Q: What does r²SCAN give for zincblende aluminium arsenide in F-43m?
A: The cell parameter a is 5.677 angstrom, the theoretical density is 3.700 g/cm3, the mean nearest-neighbour distance is 2.458 angstrom and the minimum distance between any two atoms is 2.458 angstrom.
Experimentally, AlAs (F-43m) has a = 5.661 Å (zincblende, 298 K) and a density of 3.76 g/cm³ (cubic, 300 K).

Q: What does rev-vdW-DF2 give for Ge2SbGaTe5 in P3m1?
A: The electronic density of states near the Fermi level (within about 0.4 eV) is 0.338 states/eV per atom.

Q: What does r2SCAN+rVV10 give for RuCoNiGe6(110) surface in Imm2 (13.1 Å film)?
A: The electronic density of states near the Fermi level (within about 0.2 eV) is 0.469 states/eV per atom.

Q: What does WC+SOC give for the (11-20) surface of CuPt-ordered Ga2PAs in R3m (6.0 Å film)?
A: The ionisation energy is 5.2 eV.